DFT-r2SCAN predicts that an H atom (of a hydroxyl; nearest O at 0.985 and 1.76 Å; its O has Zn at 2.03 Å (which has 4 O), In at 2.20 Å (6 O)) at interstitial H (charge -1; as a hydroxyl; nearest metals Zn at 2.4 Å, In at 2.4 Å, In at 2.8 Å, Zn at 3.0 Å and In at 3.0 Å) in amorphous In-Zn oxide (In:Zn = 1:2) (remark: such values missed their lab check, which had only other elements; a learned potential made the glass; it may ionize in a larger cell; metals trap two of the electrons, and in HSE06 such forms are almost never as stable as charge +1) has a C_Q(²H) of 0.230 MHz and an electric-field-gradient (EFG) asymmetry η of 0.12.
LAK on r²SCAN geometries predicts that an H atom (neighbours Zn at 1.87 Å (which has 3 O), In at 1.95 Å (5 O); nearest O at 2.68 and 2.70 Å) at interstitial H (charge -1; as H on metal; nearest metals Zn at 1.9 Å, In at 1.9 Å, Ga at 2.6 Å, In at 2.8 Å and Zn at 2.8 Å) in a-In–Ga–Zn–O with cation ratio In:Ga:Zn = 1:3:2 (remark: such values missed their lab check, which had only other elements; a learned potential made the glass; usually not the lowest form at this charge; includes a lasting rearrangement of the glass) has a C_Q(²H) of 0.039 MHz and an electric-field-gradient (EFG) asymmetry η of 0.03.
LAK on r²SCAN geometries predicts that an H atom (of a hydroxyl; nearest O at 0.975 and 1.82 Å; its O has Ga at 1.93 Å (which has 5 O), In at 2.33 Å (4 O)) at interstitial H (charge -1; as a hydroxyl; nearest metals Ga at 2.5 Å, Ga at 2.6 Å, Zn at 2.6 Å, In at 2.8 Å and Ga at 2.8 Å) in a-In–Ga–Zn–O with cation ratio In:Ga:Zn = 1:2:1 (remark: such values missed their lab check, which had only other elements; a learned potential made the glass; it may ionize in a larger cell; metals trap two of the electrons, and in HSE06 such forms are almost never as stable as charge +1) has a C_Q(²H) of 0.253 MHz and an electric-field-gradient (EFG) asymmetry η of 0.04.
HSE06 on r²SCAN geometries predicts that an H atom (neighbours Zn at 1.67 Å (which has 3 O), Zn at 1.68 Å (3 O); nearest O at 2.61 and 2.72 Å) at interstitial H (charge -1; as H on metal; nearest metals Zn at 1.7 Å, Zn at 1.7 Å, In at 2.6 Å, Ga at 3.3 Å and Zn at 3.3 Å) in InGaZnO4 in the amorphous phase (remark: such values missed their lab check, which had only other elements; a learned potential made the glass; usually not the lowest form at this charge) has a C_Q(²H) of 0.072 MHz and an electric-field-gradient (EFG) asymmetry η of 0.23.
LAK on r²SCAN geometries gives an H atom (neighbours In at 1.85 Å (which has 4 O), In at 2.04 Å (4 O); nearest O at 2.68 and 2.85 Å) at an O vacancy holding one H (charge +1; as H on metal; the missing O was bonded to 2 In and 1 Zn; nearest metals In at 1.9 Å, In at 2.2 Å, Zn at 3.0 Å, Ga at 3.2 Å and In at 3.7 Å) in amorphous In-Ga-Zn oxide (In:Ga:Zn = 3:1:1) (remark: such values missed their lab check, which had only other elements; a learned potential made the glass; includes a lasting rearrangement of the glass) a C_Q(²H) of 0.063 MHz and an electric-field-gradient (EFG) asymmetry η of 0.08.
LAK on r²SCAN geometries gives an H atom (of a hydroxyl; nearest O at 0.982 and 1.73 Å; its O has Ga at 2.04 Å (which has 5 O), In at 2.09 Å (6 O)) at interstitial H (charge +1; as a hydroxyl; nearest metals In at 2.7 Å, Ga at 2.7 Å, In at 2.7 Å, Ga at 2.8 Å and In at 2.9 Å) in amorphous In-Ga oxide (In:Ga = 1:1) (remark: such values missed their lab check, which had only other elements; a learned potential made the glass; includes a lasting rearrangement of the glass) a C_Q(²H) of 0.233 MHz and an electric-field-gradient (EFG) asymmetry η of 0.06.
LAK on r²SCAN geometries predicts that an H atom (of a hydroxyl; nearest O at 0.978 and 2.04 Å; its O has Ga at 1.87 Å (which has 4 O), In at 2.21 Å (5 O)) at interstitial H (charge -1; as a hydroxyl; nearest metals Ga at 2.5 Å, In at 2.7 Å, Ga at 3.2 Å, In at 3.2 Å and Ga at 3.5 Å) in amorphous In-Ga-Zn oxide (In:Ga:Zn = 2:2:1) (remark: such values missed their lab check, which had only other elements; a learned potential made the glass; it may ionize in a larger cell; metals trap two of the electrons, and in HSE06 such forms are almost never as stable as charge +1; includes a lasting rearrangement of the glass) has a C_Q(²H) of 0.260 MHz and an electric-field-gradient (EFG) asymmetry η of 0.06.
DFT-r2SCAN predicts that an H atom (neighbours In at 1.85 Å (which has 4 O), Zn at 1.95 Å (4 O); nearest O at 2.60 and 2.79 Å) at an O vacancy holding one H (charge +1; as H on metal; the missing O was bonded to 1 In and 3 Zn; nearest metals Zn at 2.0 Å, In at 2.1 Å, Zn at 2.4 Å, Zn at 2.5 Å and Zn at 3.4 Å) in a-In–Ga–Zn–O with cation ratio In:Ga:Zn = 3:1:2 (remark: such values missed their lab check, which had only other elements; a learned potential made the glass) has a C_Q(²H) of 0.036 MHz and an electric-field-gradient (EFG) asymmetry η of 0.42.
LAK on r²SCAN geometries predicts that an H atom (neighbours Zn at 1.64 Å (which has 3 O), Zn at 1.70 Å (4 O); nearest O at 2.65 and 2.77 Å) at interstitial H (charge -1; as H on metal; nearest metals Zn at 1.6 Å, Zn at 1.7 Å, Zn at 2.9 Å, Ga at 3.0 Å and Zn at 3.2 Å) in amorphous Ga-Zn oxide (Ga:Zn = 1:2) (remark: such values missed their lab check, which had only other elements; a learned potential made the glass; usually not the lowest form at this charge) has a C_Q(²H) of 0.064 MHz and an electric-field-gradient (EFG) asymmetry η of 0.31.
DFT-r2SCAN gives an H atom (of a hydroxyl; nearest O at 0.971 and 2.25 Å; its O has Ga at 1.97 Å (which has 5 O), Zn at 2.10 Å (4 O), Zn at 2.21 Å (4 O)) at interstitial H (charge +1; as a hydroxyl; nearest metals Ga at 2.3 Å, Zn at 2.4 Å, Zn at 2.5 Å, Zn at 2.6 Å and In at 3.1 Å) in amorphous In-Ga-Zn oxide (In:Ga:Zn = 1:1:2) (remark: such values missed their lab check, which had only other elements; a learned potential made the glass) a C_Q(²H) of 0.290 MHz and an electric-field-gradient (EFG) asymmetry η of 0.04.
DFT-r2SCAN gives an H atom (of a hydroxyl; nearest O at 0.980 and 2.63 Å; its O has In at 2.18 Å (which has 6 O), In at 2.18 Å (6 O), In at 2.27 Å (6 O)) at interstitial H (charge -1; as a hydroxyl; nearest metals Zn at 2.3 Å, In at 2.5 Å, In at 2.6 Å, In at 2.6 Å and In at 2.8 Å) in a-In–Ga–Zn–O with cation ratio In:Ga:Zn = 4:1:1 (remark: such values missed their lab check, which had only other elements; a learned potential made the glass; it may ionize in a larger cell; metals trap two of the electrons, and in HSE06 such forms are almost never as stable as charge +1) a C_Q(²H) of 0.260 MHz and an electric-field-gradient (EFG) asymmetry η of 0.06.
DFT-r2SCAN gives an H atom (neighbours In at 2.02 Å (which has 5 O), In at 2.03 Å (4 O); nearest O at 2.48 and 2.77 Å) at interstitial H (charge -1; as H on metal; nearest metals In at 2.0 Å, In at 2.0 Å, Zn at 2.4 Å, Zn at 2.8 Å and In at 3.6 Å) in a-In–Ga–Zn–O with cation ratio In:Ga:Zn = 5:1:3 (remark: such values missed their lab check, which had only other elements; a learned potential made the glass; usually not the lowest form at this charge; the sign means little, as η is near 1) a C_Q(²H) of -0.024 MHz and an electric-field-gradient (EFG) asymmetry η of 0.94.
LAK on r²SCAN geometries gives an H atom (neighbours In at 1.79 Å (which has 4 O), Zn at 1.92 Å (4 O); nearest O at 2.52 and 2.75 Å) at an O vacancy holding two H (charge +2; as one H on metal and a hydroxyl; the missing O was bonded to 2 In and 1 Zn; nearest metals In at 1.9 Å, Zn at 2.3 Å, In at 2.6 Å, Ga at 2.9 Å and Ga at 3.3 Å) in amorphous In-Ga-Zn oxide (In:Ga:Zn = 3:2:1) (remark: such values missed their lab check, which had only other elements; a learned potential made the glass) a C_Q(²H) of 0.068 MHz and an electric-field-gradient (EFG) asymmetry η of 0.12.
LAK on r²SCAN geometries gives an H atom (neighbours Ga at 1.64 Å (which has 4 O), Ga at 1.85 Å (4 O); nearest O at 2.54 and 2.62 Å) at an O vacancy holding one H (charge +1; as H on metal; the missing O was bonded to 3 Ga; nearest metals Ga at 1.8 Å, Ga at 1.8 Å, Ga at 2.6 Å, Ga at 3.1 Å and Ga at 3.4 Å) in Ga2O3 in the amorphous phase (remark: such values missed their lab check, which had only other elements; a learned potential made the glass) a C_Q(²H) of 0.084 MHz and an electric-field-gradient (EFG) asymmetry η of 0.17.
DFT-r2SCAN predicts that an H atom (neighbours Zn at 1.62 Å (which has 3 O), In at 2.05 Å (4 O); nearest O at 2.63 and 2.83 Å) at an O vacancy holding one H (charge -1; as H on metal; the missing O was bonded to 2 In, 1 Ga and 1 Zn; nearest metals In at 2.1 Å, Zn at 2.1 Å, Ga at 2.1 Å, In at 2.2 Å and Zn at 3.3 Å) in amorphous In-Ga-Zn oxide (In:Ga:Zn = 2:1:3) (remark: such values missed their lab check, which had only other elements; a learned potential made the glass; metals trap two of the electrons, and in HSE06 such forms are almost never as stable as charge +1; includes a lasting rearrangement of the glass) has a C_Q(²H) of 0.065 MHz and an electric-field-gradient (EFG) asymmetry η of 0.23.
HSE06 on r²SCAN geometries predicts that an H atom (of a hydroxyl; nearest O at 0.985 and 1.95 Å; its O has Ga at 2.02 Å (which has 5 O), Ga at 2.06 Å (5 O), Zn at 2.06 Å (5 O)) at interstitial H (charge +1; as a hydroxyl; nearest metals Ga at 2.6 Å, Zn at 2.6 Å, Ga at 2.6 Å, Ga at 2.9 Å and Ga at 3.3 Å) in a-In–Ga–Zn–O with cation ratio In:Ga:Zn = 2:3:1 (remark: such values missed their lab check, which had only other elements; a learned potential made the glass) has a C_Q(²H) of 0.238 MHz and an electric-field-gradient (EFG) asymmetry η of 0.03.
LAK on r²SCAN geometries predicts that an H atom (neighbours Ga at 1.60 Å (which has 3 O), Ga at 1.98 Å (3 O); nearest O at 2.47 and 2.55 Å; H at 2.03 Å) at an O vacancy holding two H (charge 0; as two H on metals; the missing O was bonded to 3 Ga; nearest metals Ga at 1.8 Å, Ga at 2.0 Å, Ga at 2.4 Å, Ga at 2.8 Å and Zn at 3.2 Å) in a-In–Ga–Zn–O with cation ratio In:Ga:Zn = 1:4:1 (remark: such values missed their lab check, which had only other elements; a learned potential made the glass) has a C_Q(²H) of 0.074 MHz and an electric-field-gradient (EFG) asymmetry η of 0.33.
LAK on r²SCAN geometries predicts that an H atom (neighbours In at 1.81 Å (which has 5 O), In at 2.22 Å (4 O), In at 2.36 Å (4 O); nearest O at 2.42 and 2.84 Å; H at 2.25 Å) at an O vacancy holding two H (charge 0; as two H on metals; the missing O was bonded to 4 In; nearest metals In at 2.1 Å, In at 2.2 Å, In at 2.2 Å, In at 2.3 Å and Zn at 3.5 Å) in amorphous indium zinc oxide with an atomic In:Zn ratio of 1:1 (remark: such values missed their lab check, which had only other elements; a learned potential made the glass) has a C_Q(²H) of 0.058 MHz and an electric-field-gradient (EFG) asymmetry η of 0.26.
LAK on r²SCAN geometries gives an H atom (neighbours Ga at 1.66 Å (which has 4 O), In at 2.07 Å (5 O); nearest O at 2.39 and 2.69 Å; H at 2.10 Å) at an O vacancy holding two H (charge 0; as two H on metals; the missing O was bonded to 2 In and 2 Ga; nearest metals Ga at 2.1 Å, In at 2.1 Å, Ga at 2.2 Å, In at 2.5 Å and Ga at 3.3 Å) in amorphous In-Ga oxide (In:Ga = 3:1) (remark: such values missed their lab check, which had only other elements; a learned potential made the glass) a C_Q(²H) of 0.051 MHz and an electric-field-gradient (EFG) asymmetry η of 0.49.